Q: What does RPBE//rev-vdW-DF2 give for the reaction Ir(CH2CHCH2)2* → Ir(CH2CHCH2)* + CH2CHCH2* on Ir(111) (remark: this method puts whole depositions too far uphill)?
A: The ΔE of reaction with adsorbates at infinite separation is -0.45 eV.

Task: estimate the PBE0-D3(BJ)//ωB97X-D3(BJ) result for electron-impact ion-pair formation from gas-phase (CF3)2CHOH yielding CF3CHOH⁺ and CF3⁻ (parent molecule: hexafluoroisopropanol) (remark: not checked against measurements).
Answer: E_th (thermochemical, 0 K) 10.36 eV

Task: estimate the rev-vdW-DF2 with HSE06 band edges result for a Cl atom occupying an O lattice site in rhombohedral TiBaO3 (R3m) (chemical potentials referenced to the elemental phases) (remark: not checked against measurements).
Answer: defect formation energy with E_F halfway between the VBM and CBM 2.03 eV and preferred defect charge q with the electron chemical potential at mid-gap 1 e

Task: estimate the transition-state theory on rev-vdW-DF2//r²SCAN+rVV10 result for the reaction Cl* + H* → HCl(g) (recombinative desorption) at the two atoms of one dimer (Ge-Cl and Ge-H) on otherwise clean Si0.75Ge0.25(001)-(2×1) strained to the Si lattice constant (−1.0%) (2.36 nm² slab cell) (remark: r2SCAN+rVV10 missed its lab check on barriers; one random arrangement of the alloy; the products lie above the transition state).
Answer: base-10 logarithm of the barrier-crossing rate constant in s⁻¹ at 400 °C 2.9, base-10 logarithm of the barrier-crossing rate constant in s⁻¹ at 600 °C 5.3, base-10 logarithm of the barrier-crossing rate constant in s⁻¹ at 800 °C 6.8 and base-10 logarithm of the barrier-crossing rate constant in s⁻¹ at 1000 °C 7.8

Q: What does transition-state theory on optB88-vdW//r²SCAN+rVV10 give for (cyclopentadienyl)tris(dimethylamido)hafnium adsorbed on a full inhibitor layer of thiophene (bound by thiophene → C4H4S*; 2.7 per nm²), less one molecule per cell, on clean (110) surface of tungsten (lateral cell area: 1.48 nm²) (remark: not checked against measurements; its electronic state is in doubt; with estimated vibrations)?
A: The Arrhenius E_des for intact molecular desorption at 250 °C is 1.03 eV, the log10 of the molecular desorption rate constant in s⁻¹ at 150 °C is 6.8, the log10 of the molecular desorption rate constant in s⁻¹ at 250 °C is 9.1 and the log10 of the molecular desorption rate constant in s⁻¹ at 350 °C is 10.7.

Q: What does RPBE//rev-vdW-DF2 give for the reaction iPr-dad* → CH3CH(CH3)NCHCHNC(CH3)CH3* + H* on Al/Ni-terminated NiAl(110) (iPr-dad: 1,4-diisopropyl-1,4-diazabutadiene) (remark: not checked against measurements)?
A: The ΔE of reaction with adsorbates at infinite separation is 0.23 eV.

Task: estimate the ωB97M-V//r²SCAN+rVV10 result for the reaction Mo(CO)6 → Mo(CO)5* + CO at a full inhibitor layer of butanoic acid (bound by nPrCOOH + OH* → C4H7O2* + H2O; 4.5 per nm²), less one molecule per cell, on amorphous Al2O3 with 7.2 OH per nm² (1.11 nm² cell) (remark: not checked against measurements; one patch of a glass that a learned potential made; the reference layer relaxed to a lower form; the slab has a lower form).
Answer: reaction energy before product desorption, relative to the separated reactants 0.66 eV and net reaction energy with reactants and products at infinite separation 0.66 eV

Task: estimate the r2SCAN meta-GGA result for a Ga atom (neighbours O at 1.83, 1.87 and 1.88 Å; nearest metal Ga at 2.90 Å; 4.12 Å from the defect) with the most spin in its sphere at an O vacancy holding one H (charge 0; as H on metal; the missing O was bonded to 1 Ga and 3 Zn; nearest metals Ga at 1.8 Å, Zn at 1.9 Å, Zn at 2.2 Å, Zn at 2.7 Å and Zn at 3.3 Å) in a-InGaZnO (In:Ga:Zn = 1:3:6) (remark: not checked against measurements; a learned potential made the glass; this method's Ga and In couplings were 30 to 70% too small in two measured radicals; the isotropic part lacks core polarization; this form is never the stable one in HSE06).
Answer: ⁶⁹Ga isotropic hyperfine coupling constant 2478 MHz, principal ⁶⁹Ga hyperfine coupling constant of smallest magnitude 2398 MHz, intermediate-magnitude ⁶⁹Ga A-tensor principal component 2400 MHz and gallium-69 principal hyperfine parameter A of largest magnitude 2635 MHz

Q: What does scalar-relativistic r²SCAN give for a single gas-phase pair of neutral Ti and Co atoms (lowest electronic state identified)?
A: The highest occupied orbital eigenvalue ε_H at 1.1 Å is -3.20 eV, the highest occupied orbital eigenvalue ε_H at 1.2 Å is -3.05 eV, the highest occupied orbital eigenvalue ε_H at 1.3 Å is -3.01 eV, the highest occupied orbital eigenvalue ε_H at 1.4 Å is -2.99 eV, the highest occupied orbital eigenvalue ε_H at 1.5 Å is -2.96 eV and the highest occupied orbital eigenvalue ε_H at 1.6 Å is -2.95 eV.

Q: What does r²SCAN + SOC + Boltzmann transport with a constant mean free path give for InAuCa (Pnma) (r²SCAN geometry, b < a < c setting) (remark: the same calculation in r2SCAN missed its lab check)?
A: The Hall carrier concentration n_H at 295 K (from the magnitude of the mean R_H) is 1.49 ×10²² cm⁻³ and the μ_H(295 K) per nm of mean free path is 1.82 cm²/Vs.

Task: estimate the r²SCAN-D4//ωB97X-D3(BJ) result for the gas-phase dissociative ionization e⁻ + Si(iPr)F3 → SiF3 + iPr⁺ + 2 e⁻ (remark: not checked against measurements).
Answer: E_th (thermochemical, 0 K) 11.06 eV

Task: estimate the PBE0-D3(BJ)//ωB97X-D3(BJ) result for the gas-phase protolysis SiHCl3 + H2O2 → SiCl3OOH + H2 (remark: the same calculation in ωB97M-V missed its lab check on activation energies).
Answer: enthalpy of activation at 298 K (singlet pathway, from separated reactants) 124.9 kJ mol⁻¹